Computed values

DFT (r2SCAN) run on Ga5P4Sb [Imm2] (remark: doubtful) finished: conduction-band effective mass = 0.30 m₀
DFT (r2SCAN) run on strontium magnesium arsenide SrMg2As2 [I4/mmm] finished: conduction-band effective mass = 0.27 m₀
vdW-DF-C09 run on AgH4MoNSe4 [I-4] finished: conduction-band effective mass = 2.09 m₀
DFT (LDA) run on Ba4N2HI [R-3m] finished: conduction-band effective mass = 0.67 m₀
DFT (PBEsol) run on ordered Mg0.2Cd0.8Se [I-4m2] finished: conduction-band effective mass = 0.08 m₀
DFT (LDA) run on sodium silver zirconium selenide NaAg3ZrSe4 [P-43m] finished: conduction-band effective mass = 0.24 m₀
DFT (LDA) run on BaSr3Cl4I4 [I4mm] (remark: doubtful) finished: conduction-band effective mass = 0.64 m₀
PBEsol+D3(BJ) run on BaAg2SnS3Se [P1] finished: conduction-band effective mass = 0.25 m₀
DFT (r2SCAN) run on cesium potassium mercury selenide CsKHgSe2 [I-4m2] finished: conduction-band effective mass = 0.15 m₀
optB88-vdW run on AuSbO4 [I-4] finished: conduction-band effective mass = 0.52 m₀
BLYP run on copper silver aluminum bromide CuAgAl2Br8 [C2] finished: conduction-band effective mass = 0.37 m₀
DFT (r2SCAN) run on BaSrCa2S8 [P2] finished: conduction-band effective mass = 0.72 m₀
EV93 run on Sr6SSe3Te2 [C2/m] (remark: doubtful) finished: conduction-band effective mass = 0.41 m₀
r2SCAN+D3(BJ) run on BeAlSiPN2 [Cc] finished: conduction-band effective mass = 0.56 m₀
DFT (LDA) run on ordered Mg0.2Cd0.8Te [I-4m2] finished: conduction-band effective mass = 0.08 m₀
DFT (PBEsol) run on BaSrLuAsO6 [F-43m] finished: conduction-band effective mass = 0.37 m₀
hybrid DFT (HSE06) run on zinc lead oxide ZnPb3O4 [Pmm2] finished: conduction-band effective mass = 0.62 m₀
r2SCAN+D3(BJ) run on RbBeBr2Cl [Cmc21] finished: conduction-band effective mass = 0.40 m₀
rev-vdW-DF2 run on Ag2ZnGeS4 [I-42m] finished: conduction-band effective mass = 0.09 m₀
vdW-DF3-opt1 run on cesium beryllium arsenide CsBeAs [P4/nmm] finished: conduction-band effective mass = 0.47 m₀
HSE06+D3(BJ) run on Sc3SbSe2Te4 [R3m] finished: conduction-band effective mass = 0.57 m₀
DFT (PBEsol) run on gallium aluminum nitride Ga6AlN7 [I-4m2] finished: conduction-band effective mass = 0.18 m₀
DFT (PBEsol) run on ordered Cs0.5K1.5Se [P-4m2] finished: conduction-band effective mass = 0.32 m₀
PBEsol+D3(BJ) run on Ga5AlP4Sb2 [Pmm2] (remark: doubtful) finished: conduction-band effective mass = 0.10 m₀